DFT results

Formula	Space group	Case	Theory	Result
rhombohedral BiZrTe3	R3m, rhombohedral	-	r2SCAN+D3	cell volume per atom 31.3 Å³ per atom
trigonal Al2SeO6	P-31m, trigonal	temperature: 300	r2SCAN	largest principal value of the r2SCAN BTE lattice thermal conductivity tensor at 300 K 43.01 W m-1 K-1; isotopically pure average lattice thermal conductivity at 300 K (r2SCAN, BTE) 35.98 W m-1 K-1; four-phonon scattering rate of heat-carrying phonons normalized to their total rate at 300 K (Boltzmann equation, r2SCAN functional) 2.1 %; mean free path above which phonons carry half of the heat at 300 K (Boltzmann transport, r²SCAN) 46.5 nm; BTE-calculated LTC along the a axis at 300 K using r2SCAN 31.25 W m-1 K-1; b-axis lattice thermal conductivity at 300 K from the Boltzmann transport equation with r2SCAN 31.25 W m-1 K-1
tetragonal Zr2AsSe	P4/mmm, tetragonal	(001) surface	r2SCAN	specific surface energy 0.38 J/m2
orthorhombic V2Ir2Ge9	Imm2, orthorhombic	-	HSE06	calculated VBM–CBM gap 0.59 eV
Ta2Nb4GaAl3	Amm2	elements: Nb and Ta	r2SCAN+rVV10	energy cost of the most favourable interchange of one niobium atom and one tantalum atom 0.20 eV
cubic PtHgSb	F-43m, cubic	-	r2SCAN+rVV10	cell volume per atom 22.2 Å³ per atom
orthorhombic IrSiTe	Pbca, orthorhombic	-	HSEsol	cell volume per atom 18.4 Å³ per atom
Y3AlN	Pm-3m	-	r2SCAN with the coupling to phonons	γ (r2SCAN, with SOC correction if any) 5.71 mJ/(mol K²)
rhombohedral AgNbS2	R3m, rhombohedral	carriers: both	HSE06	minimum direct CB1–CB2 splitting near the CBM (HSE06, up to 5 eV) 2.03 eV; m_h* in the lightest direction (HSE06) 0.29 m_e; m_h* in the heaviest direction (HSE06) 1.50 m_e; assured m*_DOS,h (HSE06) 0.95 m_e; HSE06 hole complexity factor 1.9; assured p-type complexity factor at the HSE06 level 1.8
hexagonal CaMg4SnBi2	P63/mmc, hexagonal	(10-10) surface	r2SCAN	ionisation energy 3.40 eV
tetragonal Ta3Tc	P4/mmm, tetragonal	(101) surface	r2SCAN	specific surface energy 3.14 J/m2
TaF3	Pm-3m	-	r2SCAN+rVV10	Drude plasma frequency for E ∥ a 2.91 eV; intraband plasma frequency for b-axis polarisation 2.91 eV; ħω_p,c 2.91 eV; intraband plasma frequency maximised over crystal directions 2.91 eV
rhombohedral ordered Mg0.25Zn0.75TiO3	R3, rhombohedral	-	r2SCAN	cell volume per atom 10.2 Å³ per atom
monoclinic Rb2HfO3	P21, monoclinic	gap: HSE06, wavelength: 470, thickness: 500	r2SCAN with independent particles and HSE06's gap, at 470 nm	n at 470 nm (for ħω < direct E_g) 1.72; birefringence at 470 nm (if below the direct band gap) 0.032
cubic Pr3Os4Ge13	Pm-3n, cubic	-	r2SCAN	Fermi velocity 2.44 10⁵ m/s
Cu2NiGeO4	C2/m	-	HSE06	maximum magnetic moment on an individual atom 1.69 μ_B; net magnetization 0.00 T; min(E_non-FM) − E_FM -5 meV per magnetic atom
MgNi2O4	Fd-3m	-	r2SCAN	maximum magnetic moment on an individual atom 0.96 μ_B; net magnetization 0.34 T; magnitude of the spin polarisation of the Fermi-level density of states 100 %
orthorhombic NiMn5O12	Cmmm, orthorhombic	-	r2SCAN+U	magnetic moment per atom 0.00 μ_B/atom
monoclinic La2Cu2O5	C2/c, monoclinic	-	r2SCAN+U	maximum magnetic moment on an individual atom 0.63 μ_B; net magnetization 0.00 T; min(E_non-FM) − E_FM -88.7 meV per magnetic atom
MgPtO3	R-3	-	r2SCAN	cell volume per atom 10.8 Å³ per atom
Ag2HgGeTe4	I-4	-	r2SCAN+rVV10	density ρ 6.55 g/cm^3; E_compound − E_competing phases 7 meV/atom; cohesive energy 2.73 eV per atom
rhombohedral Be2PF	R-3m, rhombohedral	-	TASK	calculated TASK lowest direct band gap minus fundamental band gap 0.98 eV
rhombohedral K2Ba4Zn5Sn29	R3, rhombohedral	-	r2SCAN+rVV10	calculated VBM–CBM gap 0.30 eV
hexagonal PdBe2	P63/mmc, hexagonal	-	r2SCAN	magnetic moment per atom 0.00 μ_B/atom
hexagonal VWN3	P63mc, hexagonal	-	a learned potential, on a structure that the potential relaxed and DFT didn't	volume of the MLFF-optimized structure without DFT optimization 10.49 Å³ per atom; energy of formation ΔE_f from a machine-learned interatomic potential at the geometry optimized with that potential rather than DFT -0.161 eV per atom; MLIP energy above competing phases (MLIP-relaxed structure, no DFT relaxation) 510 meV/atom
Cu2TiSe3	C2/m	-	HSE06	cell volume per atom 19.7 Å³ per atom
monoclinic Ba2LaMoO6	C2/m, monoclinic	-	r2SCAN+U	density ρ 6.29 g/cm^3; E_compound − E_competing phases 16 meV/atom
Mn2Si	P4/nmm	(001) surface	r2SCAN	WF 3.85 eV
monoclinic CuGeAsTe	P21/c, monoclinic	-	r2SCAN+rVV10	spectral bandwidth of optical hyperbolicity 1.17 eV; chroma √(a*² + b*²) 5; lightness index L* 63; a* value -2; b* color value (+ yellow, − blue) -4; minimum plasma frequency over polarization directions 0.21 eV
rhombohedral MgTi(BO3)2	R-3, rhombohedral	temperature: 300	Boltzmann equation in r2SCAN+U	directionally averaged κ_L at 300 K (BTE, r2SCAN+U) 13.65 W m-1 K-1; lowest directional κ_L at 300 K (r2SCAN+U, phonon BTE) 10.22 W m-1 K-1; lattice thermal conductivity anisotropy κ_max/κ_min at 300 K (r2SCAN+U, BTE) 1.50; mean fractional linewidth ⟨Γ/ω⟩ at T = 300 K from the r2SCAN+U phonon Boltzmann equation 0.95 %; proportion of κ_lat due to intermode phonon tunnelling at 300 K (Boltzmann transport, r²SCAN+U) 2.47 %
hexagonal Sc2NiAs2	P63/mmc, hexagonal	-	r2SCAN	density ρ 5.58 g/cm^3; E_compound − E_competing phases 33 meV/atom; cohesive energy 4.94 eV per atom; total density of states (TDOS) at E_F 0.24 per eV per atom
orthorhombic CaGdTiNbO7	Imma, orthorhombic	(100) surface	r2SCAN	specific surface energy 1.21 J/m2